Formula, Symmetry, Case, Theory, Remark, Result
gas-phase dissociative electron attachment e⁻ + BMe2(NSi2H6) → BMe2 + NSi2H6⁻, -, -, CCSD(T)//ωB97X-D3(BJ), not checked against measurements, thermochemical threshold energy at 0 K 2.79 eV
non-crystalline Ga-Zn oxide of metal composition Ga:Zn = 2:1, -, nearest metal to an H on metal at an O vacancy holding one H (charge -1; with two electrons trapped on metals), r²SCAN ΔSCF, "not checked against measurements; a learned potential made the glass; without the cell's charged background, about 0.2 eV higher per unit of positive charge; most sites are probably less stable than at charge +1", "core-level Ga 2p binding-energy shift (relative to its element's mean in the defect-free film, mean over 4 sites where that is Ga) -0.40 eV; core-level Ga 2p binding-energy shift (relative to its element's mean in the defect-free film, lowest of 4 sites where that is Ga) -0.83 eV; core-level Ga 2p binding-energy shift (relative to its element's mean in the defect-free film, highest of 4 sites where that is Ga) 0.01 eV"
"non-polar orthorhombic (Pbcn) HfO2 with Sr on 6.25% of the cation sites and compensating vacancies on 3.12% of the O sites, with the dopants filling adjacent cation planes in turn, normal to the polar phase's b axis", -, "stress-free, Hf30Sr2O62 cell", r²SCAN+rVV10, -, mean Bader charge of Sr 1.61 e; mean Bader charge of Hf 2.72 e; mean Bader charge of O -1.37 e
"vacancy-compensated Dy-doped Pca2₁ ZrO₂, Dy on 18.8% of cation sites and vacancies on 4.69% of O sites", -, "stress-free, one quasi-random Zr26Dy6O61 cell", r²SCAN+rVV10, the polar phase is strongly distorted; a more distorted form of the stress-free polar phase is lower, mean Born effective charge of Dy 3.95 e; mean Born effective charge of Zr 5.30 e; mean Born effective charge of O -2.65 e
polar orthorhombic (Pca21) Hf0.5Zr0.5O2 with Ca on 3.12% of the cation sites and compensating vacancies on 1.56% of the O sites, -, "(001) film at +2% biaxial strain, one quasi-random Zr16Hf15CaO63 cell", r²SCAN+rVV10, -, mean Bader charge of Ca 1.59 e; mean Bader charge of Hf 2.73 e; mean Bader charge of Zr 2.69 e; mean Bader charge of O -1.36 e
Si3Ge (P-4m2) with Sb on 2.08% of the Ge sites (2.5×10²⁰ cm⁻³), -, "ordered alloy, periodic array of neutral dopants, at the undoped r2SCAN lattice, no spin-orbit coupling", LAK on r²SCAN geometries, the same calculation in HSE06 missed its lab check, optical effective mass (undoped host with as many electrons in rigid bands) 0.450 m_e; unscreened plasma energy (undoped host with as many electrons in rigid bands) 0.877 eV
amorphous In2O3, -, "In atom (bonded to 5 O; 3.86 Å from the defect) at an O vacancy holding one H (charge -1; as H on metal; the missing O was bonded to 3 In; nearest metals In at 2.1 Å, In at 2.4 Å, In at 2.5 Å, In at 3.2 Å and In at 3.6 Å)", HSE06 on r²SCAN geometries, "such values missed their lab check, which had only other elements; a learned potential made the glass; it may ionize in a larger cell; metals trap two of the electrons, and in HSE06 such forms are almost never as stable as charge +1; includes a lasting rearrangement of the glass; the sign means little, as η is near 1", quadrupole coupling C_Q of ¹¹⁵In -140 MHz
"α-Al₂O₃(0001) (hydroxylated, 15.3 μ-OH/nm²)", -, "ordered monolayer of the aminosilane C22H49NSi (O-H* + R-SiMe2(NMe2) → O-SiMe2R* + HNMe2, R = octadecyl), 2.56 molecules per nm², 2 per cell", optB88-vdW on rev-vdW-DF2 geometries, this kind of calculation missed its lab check; such changes were mostly too negative, "change in work function on coating (the step in the vacuum level, with no band bending) 0.36 eV"
the gas-phase dissociative electron attachment e⁻ + SiH2Ph → SiHPh⁻ + H, -, -, B2GP-PLYP-D3(BJ)//ωB97X-D3(BJ), not checked against measurements, thermochemical threshold energy at 0 K 1.73 eV
non-polar orthorhombic (Pbcn) HfO2 with Ti on 6.25% of the cation sites, -, "stress-free, one quasi-random Hf30Ti2O64 cell", r²SCAN+rVV10, not checked against measurements, shortest edge of the pseudocubic cell 4.881 Å; middle edge of the pseudocubic cell 5.181 Å; longest edge of the pseudocubic cell 5.697 Å
substitutional H on an O site in amorphous gallium zinc oxide (Ga/Zn = 1/1), -, -, HISS, a learned potential made the glass; not checked against measurements, "standard deviation over sites of the reaction energy per H of filling the vacancy from H2 gas (charge 0 when empty and +1 when filled, Fermi level at the conduction band minimum) 0.32 eV; standard deviation over sites of the reaction energy per H of filling the vacancy from H2 gas (charge +2 when empty and +1 when filled, Fermi level at the conduction band minimum) 0.65 eV"
wurtzite AlN with 25% Mg and 12.5% Ta on the cation sublattice, -, "(0001) film at -1% biaxial strain, one quasi-random Al30Mg12Ta6N48 cell, lowest unconstrained path found for polarization reversal in 48 formula units", HSE06 on r²SCAN+rVV10 geometries, -, calculated band gap (at the transition state) 2.92 eV
two-atom system of uncharged P and Hf in free space, -, "lowest electronic state found, relative to the separate atoms", scalar-relativistic r²SCAN, not checked against measurements, interaction energy (0.25 Å apart) 10078.0 eV; interaction energy (0.3 Å apart) 6393.2 eV; interaction energy (0.35 Å apart) 4269.8 eV; interaction energy (0.4 Å apart) 2965.4 eV; interaction energy (0.45 Å apart) 2108.6 eV; interaction energy (0.5 Å apart) 1519.0 eV
L21 Rh₂CuSn, -, -, r²SCAN + Boltzmann transport with electron-phonon scattering, this method missed its lab check on Hall coefficients for a constant mean free path, ordinary weak-field Hall coefficient at 295 K (negative if electron-like) 3.24 ×10⁻¹⁰ m³/C; phonon-limited Hall mobility at 295 K 70 cm²/(V s)
F-terminated Si(110) (one F per surface Si atom), -, "etch step (*Si)(*SiF)2SiF + H(g) → (*SiF)2SiHF + *Si• (H• breaking the Si-Si back bond), 1.25 nm² cell", HSE06-D3(BJ)//r²SCAN+rVV10, "its k-points omit Γ, so the gap may be too wide", "calculated gap of the thin slab with its surface states (before the step) 2.43 eV; highest occupied level of the slab (before the step, relative to vacuum) -7.38 eV; lowest unoccupied level of the slab (before the step, relative to vacuum) -4.95 eV; calculated gap of the thin slab with its surface states (with the products adsorbed) 1.48 eV"
formation of SiBr* and an adsorbed chlorine atom from SiBrCl* on silicon-terminated C49-type TiSi₂(021) (Miller indices for a < c < b), -, -, harmonic transition-state theory on rev-vdW-DF2, this method missed its lab check on barriers, "log10 of the forward rate constant in s⁻¹ (200 °C) 8.1; log10 of the forward rate constant in s⁻¹ (300 °C) 8.8; log10 of the forward rate constant in s⁻¹ (400 °C) 9.4; log10 of the backward rate constant in s⁻¹ (300 °C, per site at unit coverages) 2.5"
amorphous phase of In-Ga-Zn-O with 2:1:1 cation stoichiometry, -, "In atom (bonded to 6 O; 2.96 Å from the defect) at interstitial H (charge +1; as a hydroxyl; nearest metals Ga at 2.3 Å, In at 2.4 Å, Ga at 2.5 Å, Ga at 2.8 Å and In at 3.0 Å)", LAK on r²SCAN geometries, "such values missed their lab check, which had only other elements; a learned potential made the glass", quadrupole coupling C_Q of ¹¹⁵In -84 MHz
amorphous phase of In-Ga-Zn-O with 1:3:2 cation stoichiometry, -, "O atom (bonded to 1 In, 1 Ga and 2 Zn; 3.05 Å from the defect) at an O vacancy (charge +2; the missing O was bonded to 1 In, 1 Ga and 1 Zn; nearest metals Zn at 2.4 Å, In at 2.5 Å, Ga at 2.8 Å, Zn at 3.1 Å and Zn at 3.3 Å)", HSE06 on r²SCAN geometries, such values missed their lab check; a learned potential made the glass, quadrupole coupling C_Q of ¹⁷O -2.07 MHz
gas-phase dissociative electron attachment e⁻ + SnMe3(CH2Ph) → SnMe2(CH2Ph) + CH3⁻, -, -, ωB97M-V//ωB97X-D3(BJ), not checked against measurements, thermochemical threshold energy at 0 K 2.90 eV
SiO₂ film on a relaxed Si₀.₅Ge₀.₅(001) substrate, -, O atom (bonded to 2 Si at 1.61 to 1.69 Å with an angle of 117°; 3.0 Å from the defect's centre; 0.4 Å into the amorphous SiO2 from the interface) at a Ge dangling bond (backed by two Si and one Ge) (charge -1; 1.0 Å into the Si0.5Ge0.5 from the interface) in a stack, r²SCAN ΔSCF on HSE06 geometries, atoms' shifts narrowly missed their lab check; one small model of the interface; the alloy is an ordered stand-in, core-level O 1s binding-energy shift (relative to the same atom without the defect) -0.56 eV
interstitial Ru in amorphous Ru₄₆W₂₈N₂₆, -, "relaxed from the largest voids, mean over sites", RPBE on r²SCAN geometries, the same calculation in r2SCAN missed its lab check; a learned potential made the glass; some hops end in hardly any well; the glass settled further at some sites; single hops understate the barrier to diffusion, barrier of the easiest single hop 1.04 eV; solution energy at the easiest hop's saddle (against bulk Ru) 1.99 eV
α-cristobalite SiO2(101) with 4.9 single silanols per nm², -, "reaction O-SiHMe2* + H → O-SiMe2* + H2 (hydrogen abstraction by a radical; following O-H* + SiH2Me2 → O-SiHMe2* + H2; the grafted Si is bonded to one O of the surface), 1.63 nm² cell", r²SCAN+rVV10, not checked against measurements; no saddle was found, "activation barrier (from the start of the path) 0.00 eV; overall barrier (largest rise from any state to a later one, desorption included) 0.04 eV"
amorphous InGaZnO₄ with one O atom replaced by N, -, mean over sites, DD-PBE0, "a learned potential made the glass; not checked against measurements, and a related check on crystals missed; a single hole may be bound too weakly", effective correlation energy U 0.20 eV
AbA BcB AbA polytype of 3-layer WSe₂, -, "sites lettered from the bottom, anions in capitals, doped by two symmetric gates, carriers at 300 K, atoms held fixed", r²SCAN+rVV10, not checked against measurements, share of the carriers on layer 1 from the bottom with 3×10¹³ holes per cm² 0.24; share of the carriers on layer 2 from the bottom with 3×10¹³ holes per cm² 0.52; share of the carriers on layer 3 from the bottom with 3×10¹³ holes per cm² 0.24; share of the carriers on layer 1 from the bottom with 1×10¹³ holes per cm² 0.21; share of the carriers on layer 2 from the bottom with 1×10¹³ holes per cm² 0.58; share of the carriers on layer 3 from the bottom with 1×10¹³ holes per cm² 0.21
monoclinic HfO2, P21/c, "Co on Hf's site, charge +1, spin 1, about C1 symmetry, nucleus: O with 1 Co at 1.86 Å and 2 Hf at 2.08 to 2.09 Å, 1.86 Å from the atom with the most spin", r²SCAN on HSE06 geometries, "a lower, rearranged state exists; the ground state is unsure", quadrupole coupling eQVzz/h of ¹⁷O -6.82 MHz; net spin on the atom (in its Voronoi cell) -0.008 electrons
clean wurtzite ZnO(10-10) surface, -, "ligand transfer O* + MoF6 → O-MoF5* + F*, which hands F to a top Zn atom (originally bonded to 3 O), 1.34 nm² cell", r²SCAN+rVV10, -, zero-point correction to the adsorption energy before reaction 0.03 eV; zero-point correction to the reaction energy (from the separated reactants to the product) 0.00 eV
hexagonal La2O3, P-3m1, "C on La's site, charge +1, on the O site with 4 La at 2.37 to 2.45 Å, atom: O with 1 C at 1.31 Å and 3 La at 2.68 to 2.98 Å, 1.3 Å from the defect", PBEsol ΔSCF on r²SCAN geometries, such values missed their lab check, core-level O 1s binding-energy shift (relative to the same site in the perfect crystal) 2.24 eV; core-level O 1s binding-energy shift (relative to the mean over O's sites in the perfect crystal) 2.37 eV
amorphous In-Ga-Zn oxide (In:Ga:Zn = 4:1:1), -, "In atom (with a share of the trapped electrons; neighbours O at 2.11, 2.14, 2.26 and 2.35 Å; H at 2.25 Å; nearest metal In at 2.90 Å; 1.99 Å from the defect) at an O vacancy holding one H (charge -1; as H on metal; the missing O was bonded to 4 In; nearest metals In at 1.8 Å, In at 2.0 Å, In at 2.6 Å, In at 2.8 Å and In at 3.4 Å)", r2SCAN meta-GGA, "not checked against measurements; a learned potential made the glass; it may ionize in a larger cell; metals trap two of the electrons, and in HSE06 such forms are almost never as stable as charge +1; without the cell's charged background, about 0.2 eV higher per unit of positive charge; with the core hole its sign may differ", initial-state In 1s binding-energy shift (relative to its element's mean in the defect-free film) 0.21 eV; initial-state In 1s binding-energy shift (relative to the same atom without the defect) 0.15 eV
aqueous cleavage of the Si-O bond of Si(OSi(OH)3)(OH)2-OSi(OH)3 (a cluster model of SiO2) by HF2⁻, -, "3 further explicit waters, etchant at 1 mol/L, associative path", ωB97M-V/C-PCM//B3LYP-D4, this method missed its lab check; the change with temperature is unreliable, "log10 of the Eyring rate per bond in s⁻¹ (80 °C, 1 mol/L of etchant) 6.0"
Cu monomer on W(110) with a quarter of the first-layer atoms replaced by Sb, -, -, transition-state theory on r²SCAN+rVV10, not checked against measurements; a lower route may have been missed; the added element's arrangement is assumed, rate per path of hopping in the easiest direction (25 °C) 0.34 s⁻¹; rate per path of hopping in the easiest direction (100 °C) 140 s⁻¹; rate per path of hopping in the easiest direction (250 °C) 130000 s⁻¹; rate per path of hopping in the easiest direction (400 °C) 5.9e+06 s⁻¹
CH₃CH₂CH₂_ads → CH₃CH₂CH_ads + H_ads on silicon-terminated Mo₃Si(110), -, -, harmonic transition-state theory on rev-vdW-DF2, this method missed its lab check on barriers, "log10 of the forward rate constant in s⁻¹ (200 °C) 4.8; log10 of the forward rate constant in s⁻¹ (300 °C) 6.3; log10 of the forward rate constant in s⁻¹ (400 °C) 7.3; log10 of the backward rate constant in s⁻¹ (300 °C, per site at unit coverages) 11.3"
wurtzite AlN with 33.3% Mg and 16.7% Ta on the cation sublattice, -, "stress-free, one quasi-random Al24Mg16Ta8N48 cell", HSE06 on r²SCAN+rVV10 geometries, this method missed its lab check, calculated band gap (counting any defect levels) 2.65 eV